Simulation summary

formula	space group	method	result
layered α-LiAlO2	-	PBE0	net magnetic moment 0.00 μB/atom
VNCl	Pmmn, No. 59	r²SCAN+rVV10	density 3.60 g/cm³; cohesive energy 4.96 eV/atom; states at Fermi level 0.269 per eV per atom
Ba2EuSbO6	R-3, No. 148	r2SCAN	formation energy -2.75 eV/atom
Li2Co3Mn5Se10	C222, No. 21	r2SCAN	density 4.52 g/cm³; energy above competing phases 54 meV/atom; cohesive energy 3.69 eV/atom; states at Fermi level 0.36 per eV per atom
YSn	Cmcm	r2SCAN	density 6.26 g/cm³; energy above competing phases -17 meV/atom; cohesive energy 4.54 eV/atom; states at Fermi level 0.53 per eV per atom
BiAu3S3	R-3c, No. 167	r²SCAN+D4	volume 23.9 Å³/atom
CsLu3As2Se2	R-3m	r²SCAN+rVV10	density 7.58 g/cm³; energy above competing phases 12 meV/atom; cohesive energy 5.09 eV/atom
CsBaBiO4	I4mm, No. 107	r²SCANh	calculated band gap 2.40 eV
InSn2I5	I4/mcm, No. 140	r²SCAN+rVV10	density 5.60 g/cm³; energy above competing phases 12 meV/atom; cohesive energy 2.62 eV/atom
Y(OH)F2·H2O	P2_1/c, No. 14	DD-r²SCANH with spin-orbit coupling	excess of the least direct gap over the band gap by DD-r2SCANH 0.00 eV
ZnFe3O4	C2/c, No. 15	r²SCAN+U	largest atomic moment 3.40 μB; magnetisation 0.00 T; lead of parallel spins over the best other order -47 meV per magnetic atom
CeNi2Pt3	P6/mmm	PBE	largest atomic moment 0.50 μB; magnetisation 0.03 T; size of the spin polarisation at Fermi level 36 %; lead of parallel spins over the best other order 8 meV per magnetic atom
KCoCrF6	F-43m, No. 216	r²SCAN+U	calculated least direct gap 3.60 eV
W2OsB2	P4/mbm, No. 127	r2SCAN	formation energy -0.15 eV/atom
TmMgIn	P-62m, No. 189	PBE	formation energy -0.36 eV/atom
NaMoSi2O6	P-1	r2SCAN	formation energy -2.60 eV/atom
KLiS2O7	P2, No. 3	HSE06	calculated band gap 6.96 eV
Co2PtS3	P-4m2, No. 115	r²SCAN+rVV10	largest atomic moment 2.09 μB; lead of parallel spins over the best other order -190 meV per magnetic atom
CaNbN2	R-3m, No. 166	r²SCAN+rVV10	density 5.56 g/cm³; cohesive energy 6.09 eV/atom; states at Fermi level 0.40 per eV per atom
VMnRu2	Fm-3m, No. 225	r2SCAN	formation energy -0.29 eV/atom
La2Hg3Zn	P6/mmm, No. 191	r2SCAN	formation energy -0.54 eV/atom
Lu2WO6	Fddd, No. 70	HSE06	calculated band gap 4.34 eV
cubic perovskite RbPbCl3	-	PBE	net magnetic moment 0.00 μB/atom
Sr3Al2Ge2	Immm, No. 71	PBE	volume 28.6 Å³/atom